Relaxed structures from a DFT study of Rh(C2H4)(acac) adsorbed on Rh(100)

They can include metastable forms and reference structures, such as a clean host or a free molecule. Learned potentials proposed many of the starting structures, and made any amorphous part.

A slab (C7H11O2Rh126), relaxed in rev-vdW-DF2 with the first 75 atoms held:
146
Lattice="13.4753 0 0 0 13.4753 0 0 0 25" pbc="T T F"
Rh 0 0 6
Rh 2.695 0 6
Rh 5.39 0 6
Rh 8.085 0 6
Rh 10.78 0 6
Rh 0 2.695 6
Rh 2.695 2.695 6
Rh 5.39 2.695 6
Rh 8.085 2.695 6
Rh 10.78 2.695 6
Rh 0 5.39 6
Rh 2.695 5.39 6
Rh 5.39 5.39 6
Rh 8.085 5.39 6
Rh 10.78 5.39 6
Rh 0 8.085 6
Rh 2.695 8.085 6
Rh 5.39 8.085 6
Rh 8.085 8.085 6
Rh 10.78 8.085 6
Rh 0 10.78 6
Rh 2.695 10.78 6
Rh 5.39 10.78 6
Rh 8.085 10.78 6
Rh 10.78 10.78 6
Rh 1.348 1.348 7.906
Rh 4.043 1.348 7.906
Rh 6.738 1.348 7.906
Rh 9.433 1.348 7.906
Rh 12.128 1.348 7.906
Rh 1.348 4.043 7.906
Rh 4.043 4.043 7.906
Rh 6.738 4.043 7.906
Rh 9.433 4.043 7.906
Rh 12.128 4.043 7.906
Rh 1.348 6.738 7.906
Rh 4.043 6.738 7.906
Rh 6.738 6.738 7.906
Rh 9.433 6.738 7.906
Rh 12.128 6.738 7.906
Rh 1.348 9.433 7.906
Rh 4.043 9.433 7.906
Rh 6.738 9.433 7.906
Rh 9.433 9.433 7.906
Rh 12.128 9.433 7.906
Rh 1.348 12.128 7.906
Rh 4.043 12.128 7.906
Rh 6.738 12.128 7.906
Rh 9.433 12.128 7.906
Rh 12.128 12.128 7.906
Rh 0 0 9.811
Rh 2.695 0 9.811
Rh 5.39 0 9.811
Rh 8.085 0 9.811
Rh 10.78 0 9.811
Rh 0 2.695 9.811
Rh 2.695 2.695 9.811
Rh 5.39 2.695 9.811
Rh 8.085 2.695 9.811
Rh 10.78 2.695 9.811
Rh 0 5.39 9.811
Rh 2.695 5.39 9.811
Rh 5.39 5.39 9.811
Rh 8.085 5.39 9.811
Rh 10.78 5.39 9.811
Rh 0 8.085 9.811
Rh 2.695 8.085 9.811
Rh 5.39 8.085 9.811
Rh 8.085 8.085 9.811
Rh 10.78 8.085 9.811
Rh 0 10.78 9.811
Rh 2.695 10.78 9.811
Rh 5.39 10.78 9.811
Rh 8.085 10.78 9.811
Rh 10.78 10.78 9.811
Rh 1.346 1.34 11.734
Rh 6.737 1.345 11.726
Rh 9.436 1.349 11.726
Rh 4.032 1.353 11.744
Rh 1.356 4.026 11.71
Rh 4.047 4.037 11.735
Rh 6.743 4.042 11.721
Rh 12.129 4.037 11.73
Rh 9.441 4.052 11.727
Rh 4.035 6.728 11.745
Rh 6.736 6.742 11.723
Rh 12.14 6.733 11.745
Rh 9.433 6.751 11.721
Rh 1.337 9.42 11.734
Rh 4.04 9.432 11.725
Rh 6.739 9.438 11.725
Rh 9.434 9.434 11.729
Rh 12.117 9.429 11.735
Rh 1.345 12.121 11.722
Rh 4.044 12.129 11.726
Rh 6.738 12.129 11.729
Rh 9.431 12.13 11.727
Rh 12.126 12.134 11.729
Rh 12.144 1.361 11.752
Rh 1.36 6.724 11.752
Rh 10.752 2.698 13.548
Rh 5.424 5.399 13.546
Rh 8.089 5.39 13.549
Rh 8.079 8.094 13.546
Rh 10.771 10.789 13.549
Rh 2.694 13.454 13.55
Rh 5.388 0 13.554
Rh 8.087 0.004 13.556
Rh 10.781 0.003 13.557
Rh 2.711 2.684 13.633
Rh 5.414 2.695 13.551
Rh 8.084 2.696 13.557
Rh 0.049 5.396 13.581
Rh 2.734 5.402 13.619
Rh 10.728 5.38 13.586
Rh 0.005 8.115 13.603
Rh 2.7 8.114 13.559
Rh 5.391 8.095 13.556
Rh 10.774 8.104 13.625
Rh 0 10.783 13.557
Rh 2.692 10.782 13.557
Rh 5.389 10.78 13.555
Rh 8.085 10.781 13.558
Rh 0.001 13.46 13.553
Rh 13.441 2.709 13.68
Rh 12.06 6.619 15.328
O 2.748 4.793 15.538
C 1.252 2.865 15.592
C 2.594 3.478 15.646
O 0.021 4.948 15.584
C 13.463 3.595 15.673
H 1.214 1.858 16.017
H 11.374 3.402 16.149
H 4.644 3.067 16.172
H 9.834 8.062 16.189
H 3.528 1.702 16.501
H 12.347 1.949 16.541
C 3.631 2.795 16.515
C 12.348 3.047 16.528
C 10.889 8.012 16.478
H 11.395 8.979 16.536
C 11.34 6.927 17.27
H 10.654 6.116 17.534
H 3.519 3.157 17.553
H 12.468 3.421 17.561
H 12.2 7.049 17.937

A slab (C7H11O2Rh126), relaxed in rev-vdW-DF2 with the first 75 atoms held:
146
Lattice="13.4753 0 0 0 13.4753 0 0 0 25" pbc="T T F"
Rh 0 0 6
Rh 2.695 0 6
Rh 5.39 0 6
Rh 8.085 0 6
Rh 10.78 0 6
Rh 0 2.695 6
Rh 2.695 2.695 6
Rh 5.39 2.695 6
Rh 8.085 2.695 6
Rh 10.78 2.695 6
Rh 0 5.39 6
Rh 2.695 5.39 6
Rh 5.39 5.39 6
Rh 8.085 5.39 6
Rh 10.78 5.39 6
Rh 0 8.085 6
Rh 2.695 8.085 6
Rh 5.39 8.085 6
Rh 8.085 8.085 6
Rh 10.78 8.085 6
Rh 0 10.78 6
Rh 2.695 10.78 6
Rh 5.39 10.78 6
Rh 8.085 10.78 6
Rh 10.78 10.78 6
Rh 1.348 1.348 7.906
Rh 4.043 1.348 7.906
Rh 6.738 1.348 7.906
Rh 9.433 1.348 7.906
Rh 12.128 1.348 7.906
Rh 1.348 4.043 7.906
Rh 4.043 4.043 7.906
Rh 6.738 4.043 7.906
Rh 9.433 4.043 7.906
Rh 12.128 4.043 7.906
Rh 1.348 6.738 7.906
Rh 4.043 6.738 7.906
Rh 6.738 6.738 7.906
Rh 9.433 6.738 7.906
Rh 12.128 6.738 7.906
Rh 1.348 9.433 7.906
Rh 4.043 9.433 7.906
Rh 6.738 9.433 7.906
Rh 9.433 9.433 7.906
Rh 12.128 9.433 7.906
Rh 1.348 12.128 7.906
Rh 4.043 12.128 7.906
Rh 6.738 12.128 7.906
Rh 9.433 12.128 7.906
Rh 12.128 12.128 7.906
Rh 0 0 9.811
Rh 2.695 0 9.811
Rh 5.39 0 9.811
Rh 8.085 0 9.811
Rh 10.78 0 9.811
Rh 0 2.695 9.811
Rh 2.695 2.695 9.811
Rh 5.39 2.695 9.811
Rh 8.085 2.695 9.811
Rh 10.78 2.695 9.811
Rh 0 5.39 9.811
Rh 2.695 5.39 9.811
Rh 5.39 5.39 9.811
Rh 8.085 5.39 9.811
Rh 10.78 5.39 9.811
Rh 0 8.085 9.811
Rh 2.695 8.085 9.811
Rh 5.39 8.085 9.811
Rh 8.085 8.085 9.811
Rh 10.78 8.085 9.811
Rh 0 10.78 9.811
Rh 2.695 10.78 9.811
Rh 5.39 10.78 9.811
Rh 8.085 10.78 9.811
Rh 10.78 10.78 9.811
Rh 9.436 1.346 11.722
Rh 12.127 1.345 11.723
Rh 1.363 1.359 11.742
Rh 4.041 1.353 11.739
Rh 6.727 1.361 11.745
Rh 1.343 4.042 11.732
Rh 4.039 4.042 11.736
Rh 6.747 4.034 11.717
Rh 12.116 4.037 11.736
Rh 4.041 6.74 11.734
Rh 9.428 6.732 11.746
Rh 12.122 6.731 11.738
Rh 6.738 6.761 11.697
Rh 1.346 9.423 11.73
Rh 4.04 9.437 11.723
Rh 9.438 9.438 11.725
Rh 12.131 9.429 11.728
Rh 6.737 9.45 11.716
Rh 1.344 12.124 11.723
Rh 4.042 12.128 11.724
Rh 6.736 12.135 11.723
Rh 9.435 12.126 11.728
Rh 12.129 12.126 11.728
Rh 9.425 4.056 11.753
Rh 1.372 6.707 11.768
Rh 10.787 0 13.547
Rh 13.459 2.681 13.545
Rh 5.393 8.111 13.545
Rh 8.082 8.126 13.538
Rh 2.69 13.453 13.547
Rh 8.08 13.467 13.549
Rh 2.662 2.645 13.606
Rh 8.083 2.63 13.575
Rh 10.795 2.689 13.625
Rh 2.716 5.415 13.635
Rh 5.442 5.412 13.553
Rh 10.799 5.397 13.611
Rh 13.465 5.386 13.561
Rh 8.07 5.498 13.626
Rh 0.001 8.081 13.561
Rh 2.702 8.09 13.557
Rh 10.789 8.09 13.558
Rh 0.001 10.778 13.555
Rh 2.696 10.775 13.555
Rh 5.392 10.786 13.556
Rh 8.085 10.792 13.553
Rh 10.782 10.778 13.556
Rh 5.388 13.459 13.558
Rh 13.473 13.474 13.558
Rh 5.414 2.688 13.654
O 3.145 3.93 15.271
Rh 9.257 3.967 15.322
C 6.051 5.081 15.546
C 4.218 3.215 15.642
C 5.584 3.67 15.586
O 7.428 5.232 15.568
H 6.298 3.001 16.092
H 2.977 1.542 16.235
H 10.878 1.864 16.186
H 5.694 7.106 16.219
H 4.282 6.017 16.397
C 10.71 2.901 16.498
C 5.376 6.081 16.466
H 4.721 1.32 16.571
C 3.9 2.049 16.552
H 11.618 3.5 16.598
C 9.559 3.219 17.259
H 8.815 2.446 17.477
H 5.683 5.87 17.507
H 3.748 2.438 17.574
H 9.568 4.067 17.951

A slab (C7H11O2Rh126), relaxed in rev-vdW-DF2 with the first 75 atoms held:
146
Lattice="13.4753 0 0 0 13.4753 0 0 0 25" pbc="T T F"
Rh 0 0 6
Rh 2.695 0 6
Rh 5.39 0 6
Rh 8.085 0 6
Rh 10.78 0 6
Rh 0 2.695 6
Rh 2.695 2.695 6
Rh 5.39 2.695 6
Rh 8.085 2.695 6
Rh 10.78 2.695 6
Rh 0 5.39 6
Rh 2.695 5.39 6
Rh 5.39 5.39 6
Rh 8.085 5.39 6
Rh 10.78 5.39 6
Rh 0 8.085 6
Rh 2.695 8.085 6
Rh 5.39 8.085 6
Rh 8.085 8.085 6
Rh 10.78 8.085 6
Rh 0 10.78 6
Rh 2.695 10.78 6
Rh 5.39 10.78 6
Rh 8.085 10.78 6
Rh 10.78 10.78 6
Rh 1.348 1.348 7.906
Rh 4.043 1.348 7.906
Rh 6.738 1.348 7.906
Rh 9.433 1.348 7.906
Rh 12.128 1.348 7.906
Rh 1.348 4.043 7.906
Rh 4.043 4.043 7.906
Rh 6.738 4.043 7.906
Rh 9.433 4.043 7.906
Rh 12.128 4.043 7.906
Rh 1.348 6.738 7.906
Rh 4.043 6.738 7.906
Rh 6.738 6.738 7.906
Rh 9.433 6.738 7.906
Rh 12.128 6.738 7.906
Rh 1.348 9.433 7.906
Rh 4.043 9.433 7.906
Rh 6.738 9.433 7.906
Rh 9.433 9.433 7.906
Rh 12.128 9.433 7.906
Rh 1.348 12.128 7.906
Rh 4.043 12.128 7.906
Rh 6.738 12.128 7.906
Rh 9.433 12.128 7.906
Rh 12.128 12.128 7.906
Rh 0 0 9.811
Rh 2.695 0 9.811
Rh 5.39 0 9.811
Rh 8.085 0 9.811
Rh 10.78 0 9.811
Rh 0 2.695 9.811
Rh 2.695 2.695 9.811
Rh 5.39 2.695 9.811
Rh 8.085 2.695 9.811
Rh 10.78 2.695 9.811
Rh 0 5.39 9.811
Rh 2.695 5.39 9.811
Rh 5.39 5.39 9.811
Rh 8.085 5.39 9.811
Rh 10.78 5.39 9.811
Rh 0 8.085 9.811
Rh 2.695 8.085 9.811
Rh 5.39 8.085 9.811
Rh 8.085 8.085 9.811
Rh 10.78 8.085 9.811
Rh 0 10.78 9.811
Rh 2.695 10.78 9.811
Rh 5.39 10.78 9.811
Rh 8.085 10.78 9.811
Rh 10.78 10.78 9.811
Rh 1.35 1.345 11.725
Rh 6.741 1.341 11.741
Rh 12.124 1.345 11.729
Rh 4.056 1.354 11.744
Rh 1.344 4.039 11.717
Rh 4.049 4.044 11.737
Rh 6.74 4.033 11.731
Rh 9.432 4.036 11.725
Rh 12.131 4.039 11.718
Rh 1.338 6.742 11.716
Rh 4.048 6.733 11.739
Rh 9.426 6.735 11.724
Rh 12.129 6.743 11.719
Rh 1.343 9.438 11.722
Rh 4.045 9.429 11.735
Rh 6.748 9.431 11.73
Rh 9.438 9.429 11.723
Rh 12.128 9.437 11.724
Rh 1.349 12.128 11.729
Rh 4.046 12.125 11.738
Rh 6.733 12.123 11.737
Rh 9.432 12.131 11.727
Rh 12.129 12.131 11.729
Rh 9.418 1.361 11.75
Rh 6.727 6.717 11.76
Rh -0.001 5.391 13.55
Rh 2.653 5.395 13.534
Rh 10.814 5.396 13.53
Rh 2.667 8.094 13.539
Rh 10.781 8.096 13.55
Rh 8.106 10.778 13.549
Rh 0.002 0.003 13.555
Rh 2.7 0.001 13.554
Rh 10.774 0 13.556
Rh 0 2.697 13.554
Rh 2.67 2.692 13.55
Rh 10.803 2.697 13.553
Rh 5.295 5.379 13.639
Rh 8.172 5.395 13.612
Rh 5.352 8.138 13.634
Rh 8.115 8.107 13.596
Rh 13.467 8.085 13.554
Rh 5.4 10.749 13.638
Rh 2.686 10.785 13.553
Rh 10.786 10.783 13.556
Rh 13.473 10.779 13.555
Rh 5.39 13.463 13.562
Rh 8.085 13.46 13.557
Rh 5.364 2.685 13.653
Rh 8.11 2.713 13.678
Rh 6.758 6.715 15.277
C 6.739 2.882 15.623
O 5.21 4.795 15.602
O 8.116 4.94 15.608
C 5.54 9.951 15.639
C 5.398 3.466 15.676
C 8.013 3.586 15.685
C 5.393 8.478 15.731
H 6.786 1.868 16.027
H 6.513 10.338 15.97
H 4.399 8.135 16.055
H 4.692 10.507 16.07
H 3.344 3.017 16.154
H 10.099 3.324 16.165
H 4.475 1.668 16.488
H 9.088 1.885 16.514
C 4.354 2.759 16.515
C 9.115 2.983 16.529
H 6.176 8.042 16.475
H 4.436 3.108 17.56
H 9.002 3.333 17.571

A slab (C7H11O2Rh126), relaxed in rev-vdW-DF2 with the first 75 atoms held:
146
Lattice="13.4753 0 0 0 13.4753 0 0 0 25" pbc="T T F"
Rh 0 0 6
Rh 2.695 0 6
Rh 5.39 0 6
Rh 8.085 0 6
Rh 10.78 0 6
Rh 0 2.695 6
Rh 2.695 2.695 6
Rh 5.39 2.695 6
Rh 8.085 2.695 6
Rh 10.78 2.695 6
Rh 0 5.39 6
Rh 2.695 5.39 6
Rh 5.39 5.39 6
Rh 8.085 5.39 6
Rh 10.78 5.39 6
Rh 0 8.085 6
Rh 2.695 8.085 6
Rh 5.39 8.085 6
Rh 8.085 8.085 6
Rh 10.78 8.085 6
Rh 0 10.78 6
Rh 2.695 10.78 6
Rh 5.39 10.78 6
Rh 8.085 10.78 6
Rh 10.78 10.78 6
Rh 1.348 1.348 7.906
Rh 4.043 1.348 7.906
Rh 6.738 1.348 7.906
Rh 9.433 1.348 7.906
Rh 12.128 1.348 7.906
Rh 1.348 4.043 7.906
Rh 4.043 4.043 7.906
Rh 6.738 4.043 7.906
Rh 9.433 4.043 7.906
Rh 12.128 4.043 7.906
Rh 1.348 6.738 7.906
Rh 4.043 6.738 7.906
Rh 6.738 6.738 7.906
Rh 9.433 6.738 7.906
Rh 12.128 6.738 7.906
Rh 1.348 9.433 7.906
Rh 4.043 9.433 7.906
Rh 6.738 9.433 7.906
Rh 9.433 9.433 7.906
Rh 12.128 9.433 7.906
Rh 1.348 12.128 7.906
Rh 4.043 12.128 7.906
Rh 6.738 12.128 7.906
Rh 9.433 12.128 7.906
Rh 12.128 12.128 7.906
Rh 0 0 9.811
Rh 2.695 0 9.811
Rh 5.39 0 9.811
Rh 8.085 0 9.811
Rh 10.78 0 9.811
Rh 0 2.695 9.811
Rh 2.695 2.695 9.811
Rh 5.39 2.695 9.811
Rh 8.085 2.695 9.811
Rh 10.78 2.695 9.811
Rh 0 5.39 9.811
Rh 2.695 5.39 9.811
Rh 5.39 5.39 9.811
Rh 8.085 5.39 9.811
Rh 10.78 5.39 9.811
Rh 0 8.085 9.811
Rh 2.695 8.085 9.811
Rh 5.39 8.085 9.811
Rh 8.085 8.085 9.811
Rh 10.78 8.085 9.811
Rh 0 10.78 9.811
Rh 2.695 10.78 9.811
Rh 5.39 10.78 9.811
Rh 8.085 10.78 9.811
Rh 10.78 10.78 9.811
Rh 1.348 1.349 11.729
Rh 4.041 1.344 11.727
Rh 6.737 1.336 11.726
Rh 9.432 1.349 11.73
Rh 12.128 1.349 11.731
Rh 1.351 4.05 11.736
Rh 6.734 4.039 11.739
Rh 9.426 4.046 11.748
Rh 12.127 4.042 11.731
Rh 4.04 4.056 11.747
Rh 1.357 6.736 11.744
Rh 4.03 6.739 11.739
Rh 6.752 6.729 11.71
Rh 9.437 6.722 11.738
Rh 12.122 6.732 11.726
Rh 1.341 9.434 11.726
Rh 4.043 9.439 11.714
Rh 6.737 9.447 11.722
Rh 9.433 9.435 11.72
Rh 12.121 9.435 11.72
Rh 1.352 12.124 11.743
Rh 4.04 12.126 11.746
Rh 9.43 12.131 11.727
Rh 12.128 12.131 11.729
Rh 6.727 12.113 11.75
Rh 5.39 2.666 13.543
Rh 5.465 8.094 13.486
Rh 8.105 8.102 13.531
Rh 13.437 8.087 13.54
Rh 0.006 -0.001 13.556
Rh 2.694 0.016 13.561
Rh 10.78 -0.001 13.557
Rh 0.003 2.696 13.558
Rh 2.691 2.705 13.56
Rh 8.086 2.68 13.555
Rh 10.783 2.697 13.557
Rh 0.003 5.384 13.562
Rh 2.716 5.405 13.637
Rh 8.039 5.4 13.64
Rh 10.792 5.388 13.567
Rh 2.612 8.085 13.619
Rh 10.773 8.085 13.553
Rh 2.71 10.744 13.625
Rh 8.1 10.785 13.561
Rh 10.777 10.778 13.556
Rh 13.459 10.78 13.553
Rh 5.386 13.472 13.559
Rh 8.082 13.472 13.559
Rh 5.4 5.347 13.666
Rh 5.385 10.74 13.656
Rh 4.176 6.968 15.317
C 7.268 5.479 15.649
O 2.804 8.621 15.591
C 3.113 9.967 15.609
C 5.816 5.217 15.731
C 4.544 10.379 15.678
H 5.533 4.174 15.942
H 7.572 6.474 15.999
H 4.641 11.421 16.01
H 7.897 4.671 16.058
C 5.562 9.534 16.284
H 1.12 10.472 16.294
O 5.493 8.276 16.43
H 5.288 5.849 16.515
C 2.165 10.714 16.535
H 2.307 11.801 16.463
H 7.684 9.666 16.572
H 6.851 11.255 16.613
C 6.774 10.197 16.891
H 2.362 10.398 17.577
H 6.707 10.109 17.988
